Computed values

formula; space group; system; theory; remark; result
HfI3 adsorbed on Hf/N-terminated HfN(100); -; -; detailed balance with unit sticking on RPBE//rev-vdW-DF2; the same calculation in rev-vdW-DF2 missed its lab check on binding energies; "log10 k_des (s⁻¹) at 200 °C -11.5; log10 k_des (s⁻¹) at 300 °C -6.4; log10 k_des (s⁻¹) at 400 °C -2.8"
amorphous SiO2 with a free OH coverage of 1.4 per nm²; -; ligand transfer O* + TaF5 → O-TaF4* + F*, which hands F to a top Si atom (originally bonded to 4 O), 1.45 nm² cell; transition-state theory on r2SCAN+rVV10; "not checked against measurements; a higher saddle may lie on the way; a lower path may exist; one patch of a glass that a learned potential made; the barrier may be largely the molecule's release from another site; the site is in a strained three-membered ring; the surface is metastable, as it has a lower form"; "log10 of the gas-surface reaction rate per open site in s⁻¹ at 1 Torr and 350 °C, gas phase as the initial state 1.1; log10 of the rate coefficient in s⁻¹ for crossing the activation barrier from the adsorbed state, 150 °C -1.3; log10 of the rate coefficient in s⁻¹ for crossing the activation barrier from the adsorbed state, 250 °C 1.2; log10 of the rate coefficient in s⁻¹ for crossing the activation barrier from the adsorbed state, 350 °C 2.8"
aqueous cleavage of the Si-Si bond of SiH(OH)-SiH2 in the ring SiH(OH)(SiH2)5 (a cluster model of amorphous silicon) by F⁻; -; 3 further explicit waters, etchant at 1 mol/L, associative path; ωB97M-V/SMD//B3LYP-D4; "this method missed its lab check; no saddle was found, so a constrained structure stands in for it"; Gibbs free energy ΔG at 25 °C of the second transition state, in which the Si–Si bond breaks, referenced to infinitely separated reactants 43.6 kJ mol⁻¹
reactant complex of the gas-phase abstraction TaH3Cp2 + Cl → TaH2Cp2 + HCl; -; doublet; ωB97M-V//ωB97X-D3(BJ); "not checked against measurements; strong spin-orbit coupling is left out"; relative enthalpy ΔH at 298 K (isolated reactants taken as zero) -25.6 kJ mol⁻¹
single Cl atom adsorbed on free-standing monolayer 2H-WSe2 under −2% biaxial strain; -; -; HSE; such values missed their lab check; "trap level E_t − E_v (0/+1) -0.23 eV; trap depth E_c − E_t (0/+1) 2.38 eV; absolute (+1/0) transition level (vacuum level = 0) -5.63 eV; trap level E_t − E_v (−1/0) 0.74 eV; trap depth E_c − E_t (−1/0) 1.41 eV; absolute (0/-1) transition level (vacuum level = 0) -4.67 eV"
vacancy-compensated Be-doped ZrO2 in the antipolar Pbca structure, 3.12% Be on cation sites, 1.56% V_O on O sites; -; clamped to the polar phase's (001) plane at +2% biaxial strain, in its own lowest orientation, one quasi-random Zr31BeO63 cell; r2SCAN+rVV10; not checked against measurements; film energy relative to the polar orthorhombic phase (Pca2_1) film -17.5 meV per formula unit
zircon-type HfO4Si; -; Y–La defect pair (Y_Hf–La_Hf), in its lowest form at each charge; HSE; "the supercell may bias an open shell's anisotropy; it may have changed its form; not checked against measurements"; (0/-1) charge transition level above the VBM at +2% biaxial strain in the (001) plane 0.439 eV
zinc blende GaSb; -; vacancy–Si defect pair (V_Sb–Si_Sb), charge 0, atom: Sb with 4 Ga at 2.61 to 2.68 Å, 4.4 Å from the defect; PBEsol ΔSCF on r2SCAN geometries; "such values missed their lab check, which had only other elements; one k-point can split like atoms by about 0.3 eV"; Sb 3d core-level shift relative to the perfect crystal 0.09 eV
gaseous HOF; -; name: hypofluorous acid; binary-encounter-Bethe (BEB) theory on G0W0 levels//ωB97X-D3(BJ); not checked against measurements; "total ionization cross section at an incident electron energy of 200 eV 3.01 Å²; total ionization cross section at an incident electron energy of 500 eV 1.98 Å²; total ionization cross section at an incident electron energy of 1000 eV 1.26 Å²"
an O vacancy holding one H in amorphous SnO2; -; charge -1, with H bonded to Sn at 1.72 Å, and 2.37 Å from the nearest O; r²SCAN; "a learned potential made the glass; this method's wavenumbers just missed their lab check"; "maximum harmonic vibrational wavenumber of H 1889 cm^-1; H Bader charge -0.31 e"
the aqueous cleavage of the Si-O bond of Si(OSiH3)F2-OSiH3 (a cluster model of SiO2) by HF2⁻; -; 1 further explicit water, etchant at 1 mol/L, associative path; DLPNO-CCSD(T)/CBS//B3LYP-D4 plus ωB97M-V/SMD solvation; "this method missed its lab check; with so few waters the barrier may be far off"; "activation free energy at 25 °C (largest rise from the reactants or any earlier minimum) 48.6 kJ mol⁻¹; lg(k/s⁻¹) per bond from Eyring theory at 25 °C and c(etchant) = 1 mol/L 4.3"
a-InGaZnO (In:Ga:Zn = 4:1:1); -; "In atom (with a share of the trapped electrons; neighbours O at 2.13, 2.15 and 2.23 Å; nearest metal In at 2.89 Å; 2.62 Å from the defect) at interstitial H (charge -1; as a hydroxyl; nearest metals In at 2.6 Å, In at 2.7 Å, In at 2.7 Å, In at 2.7 Å and In at 2.7 Å)"; r²SCAN; "not checked against measurements; a learned potential made the glass; the structure isn't a minimum in HSE06; it may ionize in a larger cell; metals trap two of the electrons, and in HSE06 such forms are almost never as stable as charge +1; without the cell's charged background, about 0.2 eV higher per unit of positive charge; with the core hole its sign may differ"; "initial-state In 1s core-level binding energy shift relative to the In average in the defect-free film 0.66 eV; initial-state ΔBE(In 1s) vs. the same atom without the defect 0.05 eV"
Ni; Fm-3m; in shear on (111) along [-1-12], other stresses relaxed; RPBE; "not checked against measurements; in PBEsol an instability sets in before the peak"; engineering shear strain at peak shear stress 26.2 %
monoclinic HfO2; -; Lu–F defect pair (Lu_Hf–F_O), charge 0, on the O site with 3 Hf at 2.04 to 2.14 Å, atom: Hf with 6 O at 2.03 to 2.22 Å and 1 F at 2.11 Å, 2.1 Å from the defect; r2SCAN ΔSCF; "such values missed their lab check, which had only other elements; the frozen core may make Hf's shifts 10 to 20% too large"; "Hf 4f core-level shift relative to the perfect crystal 0.28 eV; Hf 4f initial-state CLS vs. defect-free bulk 0.25 eV; final-state contribution to the Hf 4f core-level shift relative to the perfect crystal 0.03 eV"
single-layer WSe2 with an amorphous HfO2 overlayer; -; "O atom (bonded to 3 Hf at 1.98 to 2.18 Å; 5.1 Å from the defect's centre; 3.3 Å into the amorphous HfO2 from the interface) at a Se vacancy with added 2 F (charge -1; spin moment 1 μB; 1.3 Å into the monolayer WSe2 from the interface) in a stack"; PBEsol ΔSCF on HSE06+D3(BJ) geometries; "atoms' shifts narrowly missed their lab check; one small model of the interface"; "O 1s core-level shift in the initial-state approximation, with respect to the same atom in the absence of the defect -0.70 eV; final-state component of the O 1s CLS vs. the same atom in the defect-free cell 0.06 eV"
hydroxylated monoclinic ZrO2(-111), with 4.5 bridging OH per nm²; -; reaction O-H* + Zr(MeCp)2Me(OMe) → O-Zr(MeCp)2Me* + MeOH (first ligand exchange), 1.33 nm² cell; RPBE//r2SCAN+rVV10; not checked against measurements; "net energy change from isolated reactants to isolated products 0.61 eV; ΔE (separated reactants → adsorbed products, before desorption) 1.28 eV; energy change on desorption of the product molecule (adsorbed → gas) -0.67 eV"